r2SCAN meta-GGA predicts that tetragonal Hf2ZnGeSi2Se (P4/nmm) has a compression modulus of 121 GPa. r2SCAN meta-GGA gives cubic Ti2MnCo (Fm-3m) a maximum on-site magnetic moment of 0.81 μ_B, a μ0M of 0.00 T, an unsigned degree of spin polarisation at EF of 0.00 % and an energy by which FM order is favored over the best competing order of -21 meV per magnetic atom. a learned potential, on a structure that the potential relaxed and DFT didn't predicts that Zr2S (Pnma) has a V_MLIP (MLIP-relaxed geometry, not DFT-relaxed) of 18.86 A^3/atom, a MLFF formation energy E_form of the MLFF-optimised structure without DFT re-optimisation of -1.134 eV/atom and a MLIP energy above competing phases (MLIP-relaxed structure, no DFT relaxation) of 132 meV atom⁻¹. r2SCAN meta-GGA gives orthorhombic BaSi (barium monosilicide) (Pnma) (remark: another defect is cheaper) a lowest antisite pair formation energy of 4.56 eV. r2SCAN meta-GGA gives the (101) surface of Pd2GaSi (P21) an E_vac − EF of 4.81 eV. r²SCAN+U predicts that tetragonal CoMn2O6 (P4_2/mnm) has a volume of 9.0 A^3/atom. HSE06 hybrid DFT predicts that orthorhombic Mg5Sn12GeO30 (Amm2) has a computed bandgap of 1.75 eV. r2SCAN meta-GGA predicts that Li4Zr4O3 (R-3m) has a compression modulus of 107 GPa. DFT (PBEsol) gives the (01-12) face of rhombohedral ZnAl31As31Po (R3m) a surface energy γ of 0.78 J/m2. As measured, BeCO3 (phase not stated) has a formation enthalpy of -1024 kJ/mol. r²SCAN+rVV10 gives hexagonal BeCO3 (beryllium carbonate) (P6_3/m) a formation enthalpy of -1.91 eV/atom. HSE06 hybrid DFT gives rhombohedral LaAl(CN2)3 (R3c) a computed bandgap of 4.69 eV. r²SCAN+D4 predicts that rhombohedral Ra2Hg (R-3m) (no spin) has a volume of 58.8 A^3/atom. r2SCAN meta-GGA gives LiSc6HfTa2C6Cl6 (C2/m) a Wulff-averaged surface energy of 0.45 J/m2, a percentage area of the main crystallographic form in the equilibrium habit of 63 %, a particle flatness (Wulff model) of 4.06, a particle elongation (Gibbs–Wulff construction) of 1, an equilibrium morphology sphericity of 0.63 and an energy of formation of a 5 nm nanocrystal of -1.474 eV/atom. r2SCAN meta-GGA gives rhombohedral Li2Ni31O32 (R-3m) a net magnetization of 0.03 Bohr magnetons per atom. r²SCAN+rVV10 predicts that tetragonal ZnCoS2 (I-42d) has a volume of 18.6 A^3/atom. HSE06 hybrid DFT gives orthorhombic ScOI (scandium oxyiodide) (Pmmn) a net magnetization of 0.00 Bohr magnetons per atom.